DFT results

[r2SCAN] SrRuGe3 (P63/mmc), (11-20) surface, 9.2 Å film: work function Φ = 4.08 eV
[HSEsol] Mg3La4Y (P4/mmm), (110) surface, 8.2 Å film: work function Φ = 3.07 eV
[HSE06] UIr2Si2 (P4/nmm), (100) surface, 6.1 Å film (remark: not the ground state): work function Φ = 4.25 eV
[PBEsol] Cu₂NiSr (R-3m), (11-20) facet, film 6.2 angstroms in thickness: work function Φ = 3.65 eV
[SOGGA] IrLa₂MgO₆, film with its surfaces parallel to the (010) planes, ~8 Å thick, outermost O replaced by Se: work function Φ = 4.63 eV
[HSE06] V4Pd5 (I4/mmm), (001) surface, 5.5 Å film: work function Φ = 4.32 eV
[PBEsol] ZnAuGe (F-43m), (110) facet, film 6.4 angstroms in thickness: work function Φ = 4.57 eV
[HISS] AlGa₃Ba, film with its surfaces parallel to the (100) planes, ~11 Å thick, outermost Al replaced by In: work function Φ = 3.65 eV
[HSE06] InTi₂S (R3m), (11-20) facet, film 5.0 angstroms in thickness: work function Φ = 3.70 eV
[EV93] Al₂BaGe₂ (I4/mmm), (101) facet, film 8.1 angstroms in thickness: work function Φ = 3.51 eV
[r2SCAN] ordered Ta₀.₅Nb₀.₅W₂ (P-3m1), (11-20) facet, film 9.0 angstroms in thickness: work function Φ = 4.67 eV
[HSE06] Cr₃C₂ (Cmcm), (110) facet, film 8.0 angstroms in thickness: work function Φ = 4.16 eV
[LDA] Hf₂Si (I4/mcm), (100) facet, film 9.8 angstroms in thickness: work function Φ = 2.76 eV
[r2SCAN] BiCa, film with its surfaces parallel to the (10-10) planes, thickness: approx. 13 Å (remark: doubtful): work function Φ = 2.69 eV
[r2SCAN] NiRu₅ (R32), (10-10) facet, film 8.0 angstroms in thickness: work function Φ = 4.48 eV
[r2SCAN] IrRhZnAl (F-43m), (110) surface, 6.3 Å film: work function Φ = 4.85 eV
[HISS] AgAuCaSr, film with its surfaces parallel to the (110) planes, ~8 Å thick, outermost Ag replaced by Cu (remark: doubtful): work function Φ = 2.59 eV
[BEEF-vdW] NbRuCu (I4mm), (110) surface, 9.1 Å film: work function Φ = 4.76 eV
[PBEsol] Ag₂Pd₅Sc, film with its surfaces parallel to the (100) planes, film thickness ca. 8 Å, Miller indices {110} in the underlying tetragonal lattice, Au substitution at the outermost Ag positions: work function Φ = 4.81 eV
[r2SCAN] ordered Ta₀.₂₅Nb₀.₇₅O₂ (Immm), (001) facet, film 10.5 angstroms in thickness: work function Φ = 3.71 eV
[HISS] Ir₈Ru, film with its surfaces parallel to the (110) planes, ≈12-Å-thick layer, film plane {100} in the underlying cubic frame, outermost Ir exchanged for Co (remark: doubtful: the result may owe much to the strain of another method's geometry): work function Φ = 3.34 eV
[HSEsol+SOC] NiScMg, film with its surfaces parallel to the (001) planes, film thickness ~8 Å, plane indexed on the ordered lattice, In replacing the outermost Mg atoms: work function Φ = 3.81 eV
[LDA] IrTi₂Ge₂ (P4/mnc), (101) facet, film 9.6 angstroms in thickness: work function Φ = 4.77 eV
[r2SCAN+SOC] VPt (P4/mmm), (110) surface, 5.7 Å film: work function Φ = 4.77 eV